Calculated properties

C on O's site next to interstitial K in alpha-quartz SiO2 [P3221] (charge +1, spin 1, about C1 symmetry, nucleus: K with 6 O at 2.43 to 2.85 Å and 1 C at 2.75 Å, part of the defect, 2.75 Å from the atom with the most spin) was studied in DD-PBE0 on HSE06 geometries (remark: the isotropic part lacks core polarization), where its isotropic ³⁹K hyperfine coupling a equals 6.43 MHz and its axial ³⁹K hyperfine coupling b (A∥ = a + 2b) equals 1.09 MHz. The K_Ga defect in beta-Ga₂O₃ (charge +2, spin 2, on the Ga site with 4 O at a mean 1.84 Å, about C1 symmetry, nucleus: K with 5 O at 2.23 to 3.12 Å, part of the defect, 2.23 Å from the atom with the most spin) was studied in r²SCAN on HSE06 geometries (remark: a lower, rearranged state exists; the ground state is unsure; the isotropic part lacks core polarization), where its isotropic ³⁹K hyperfine coupling a equals 12.0 MHz and its axial ³⁹K hyperfine coupling b (A∥ = a + 2b) equals -1.32 MHz.